Simulation summary

According to HSE06 hybrid DFT, the point defect Co_Al in α-Al2O3 (charge +1, spin 1/2, about C3 symmetry, nucleus: Co with 6 O at 1.86 to 1.90 Å, part of the defect and with the most spin) (remark: transition-metal guests' couplings missed their lab check; the orbital term is left out, and may be large) has an A_iso(⁵⁹Co) of -105 MHz and a ⁵⁹Co dipolar hyperfine term A_dip (A_∥ = A_iso + 2A_dip) of 144 MHz.